First-principles data

- Mn6Pt9Ga4 (space group #12): DFT (r2SCAN) average volume per atom 15 Å³/atom
- K2BaFeS4 (space group C2): DFT (r2SCAN) average volume per atom 28 Å³/atom
- KNaSeF6 (space group #149): r2SCAN+rVV10 average volume per atom 17 Å³/atom
- Lu2SnTe4 (space group P2/c): r2SCAN+rVV10 average volume per atom 32 Å³/atom
- CrP2O6 (space group C2/c): r2SCAN+U average volume per atom 13 Å³/atom
- NaLaScNbO6 (space group #12): DFT (r2SCAN) average volume per atom 13 Å³/atom
- K2Ni3Se4 (space group Fddd): r2SCAN+rVV10 average volume per atom 23 Å³/atom
- Nb9O18I10 (space group C2/m): r2SCAN+rVV10 average volume per atom 22 Å³/atom